DFT results

Mg2ZnS3 (Cc), Cd substituting for Zn, 1 in 6; GGA-PBEsol; theoretical widest gap in the density of states around EF: 2.775 eV; theoretical E_LUMO − E_HOMO: 2.775 eV
ClH2Y (P6/mmm), neutral missing chlorine atom (V_Cl), 32 atoms/cell; HSE; theoretical widest gap in the density of states around EF: 1.083 eV; theoretical E_LUMO − E_HOMO: 0.000 eV
Fr3Ag3Sb2 (R-3m); GGA-PBEsol; theoretical widest gap in the density of states around EF: 1.198 eV; theoretical E_LUMO − E_HOMO: 1.198 eV
tetradymite-type Bi2Te2Se (R-3m), I substituting for Te, 1 in 14; r²SCAN+D3(BJ); theoretical widest gap in the density of states around EF: 0.507 eV; theoretical E_LUMO − E_HOMO: 0.000 eV; vs lab value: undoped Bi2Te2Se (R-3m): band gap = 0.3 eV